[DFT-r2SCAN] Hf4Nb2Al3C3 (hafnium niobium aluminum carbide) (C2/c, No. 15), neutral C-site vacancy (V_C) (site 2 of 2), 24-atom simulation cell: DOS near EF (about ±0.4 eV) = 0.472 states/eV per atom
[DFT-r2SCAN] Y3NiSn5 (P31m), neutral Sn vacancy (10-fold site), 27-atom cell: average outward relaxation of the first-neighbor shell around the defect = -0.052 Å
[DFT-PBEsol] SrCaY4O8 (strontium calcium yttrium oxide) (F-43m, No. 216): static εr = 13.6
[DFT-HSE06] CaHOF (Pmn2_1, No. 31), (100) slab, film 10.6 angstroms in thickness: calculated smallest direct gap = 5.788 eV
[DFT (LDA)] CsCaMnCl6 (cesium calcium manganese chloride) (C2, No. 5), (100) slab, film 6.9 angstroms in thickness: E_vac − E_VBM = 6.89 eV
[rVV10] In3Ga5TeSe7 (P3m1, No. 156), Al at the Ga position (Al_Ga) (site 3 of 5), 1-in-15 replacement: substitution energy E_sub = -0.38 eV
[DFT-r2SCAN] MnCo4Al5 intermetallic (P4/mmm, No. 123) (remark: doubtful): polycrystalline shear wave velocity = 4.188 km/s, ΘD (elastic) = 607.0 K
[DFT-r2SCAN] K2LaReN4 (potassium lanthanum rhenium nitride) (I-4, No. 82): unit-cell edge length a = 6.190 Å, unit cell dimension c = 8.394 Å, crystal density = 4.744 g/cm^3, mean NN distance = 2.154 Å, shortest nearest-neighbor distance = 1.818 Å
[DFT-r2SCAN] CoPtNiCuAl4 (I4mm): atomic volume = 12.7 Å³/atom
[MACE-MPA-0 (machine-learned potential)] Ta5WSn2 (P-4m2): polycrystalline shear wave velocity = 2.178 km/s, ΘD (elastic) = 276.9 K
[AM05] MgC2O4 (P21/c), neutral O vacancy (3-fold site), 28-atom cell, from the pure elements (remark: doubtful: it includes the strain energy of another functional's geometry): ΔEf = 5.33 eV
[DFT (LDA)] Cd3SnPb2As3Sb3 (Cm, No. 8): E_f = 0.08 eV per atom
[DFT-PBEsol] Fe5Ir7 intermetallic (Cmmm, No. 65) (remark: not the ground state): atomic volume = 12.7 Å³/atom
[PET-OMat-S (machine-learned potential)] Mg5Rh4Ga2 intermetallic (P-1, No. 2), (001) slab, film 7.5 angstroms in thickness: surface energy γ = 1.46 J/m2
[r²SCAN0] CdZn2Te3 (cadmium zinc telluride) (C222_1, No. 20): calculated largest spacing between adjacent energy levels near the Fermi level = 2.917 eV, calculated ε(lowest unoccupied) − ε(highest occupied) = 2.917 eV
[DFT (LDA)] Y2CuAs2 (yttrium copper arsenide) (P6_3/mmc, No. 194), (11-20) slab, film 8.1 angstroms in thickness: work function Φ = 3.91 eV